Simulation summary

- m-ZrO₂, substitutional Cu impurity at the Zr site, charge +1, spin 1, about C1 symmetry, nucleus: Zr with 7 O at 2.04 to 2.36 Å, 2.36 Å from the atom with the most spin: r²SCAN on HSE06 geometries (remark: not checked against measurements; a lower, rearranged state exists) ⁹¹Zr quadrupole coupling constant C_Q -33.7 MHz
- HfZrO₄ [No. 7], substitutional Mg impurity at the Hf site, polar orthorhombic phase, Hf and Zr in alternate (001) planes, charge -1, spin 1/2, about C1 symmetry, nucleus: Zr with 7 O at 2.01 to 2.28 Å, 2.28 Å from the atom with the most spin: HSE06 ⁹¹Zr quadrupole coupling constant C_Q -35.6 MHz, η_Q 0.49, Voronoi spin population of the atom -0.010 electrons, l = 0 projected spin population in the atom's PAW sphere -0.002 electrons, N_d↑ − N_d↓ in the atom's PAW sphere -0.008 electrons
- zircon-type ZrSiO₄, O vacancy defect, charge -1, spin 1/2, about Cs symmetry, nucleus: Zr with 7 O at 2.11 to 2.29 Å, 3.56 Å from the atom with the most spin: DD-PBE0 on HSE06 geometries (remark: not checked against measurements) ⁹¹Zr quadrupole coupling constant C_Q -35.9 MHz